Simulation summary

## an N dangling bond (backed by three Ga) near the interface of Al2SiO5 on GaN(0001), 1.2 Å into the GaN from interface 2, the N face, (000-1), of GaN against Al2SiO5
HISS results
remark: one site in one model; the same calculation in HSE06 failed its lab check on Si and SiC
transition level above valence band of GaN (+1/0): 1.37 eV
transition level above valence band of GaN (0/-1): 2.09 eV

## N vacancy near the heterointerface of Al0.25Ga0.75N grown pseudomorphically on GaN(0001), Ga-face GaN(0001)/Al0.25Ga0.75N, interface no. 1, 1.6 Å on the GaN side
HISS results
remark: one site in one model; a metastable level in HSE06; the same calculation in HSE06 missed its lab check
transition level above valence band of GaN (+3/+2): 0.92 eV
transition level above valence band of GaN (+2/+1): 0.86 eV

## V_O near the SiO2/GaN interface on the polar faces of GaN, Ga-face (0001) GaN/a-SiO2 interface 1, site 3.6 Å into the SiO2, bonded to 2 Si
TASK results
remark: one site in one model; a metastable level in HSE06; a nearby site is lower; a lower state of another sort isn't counted; not converged with the cell's size; the same calculation in HSE06 missed its lab check
transition level above valence band of GaN (+2/+1): 2.39 eV

## near-interface H_i at the GaN(0001)/Al2O3 interface, depth 0.8 Å in GaN from interface 2 (N-polar (000-1) GaN/Al2O3), q = +1: bonded to 1 N, q = -1: bonded to 3 Al
TASK results
remark: one site in one model; one charge is only metastable; the H stays a proton, with its electrons on the stack's own atoms; the same calculation in HSE06 missed its lab check
transition level above valence band of GaN (+1/0): 4.21 eV